{"compound": "interstitial H near the a-Al2O3/a-SiO2 interface", "system": "0.7 Å into the amorphous SiO2 from interface 1, bonded to 1 O at charge +1, bonded to 2 Al at charge -1", "method": "r²SCAN", "remark": "one site in one model; a metastable level in HSE06; the same calculation in HSE06 missed its lab check", "Et − Ev (+1/0), a-Al2O3 [eV]": 4.26}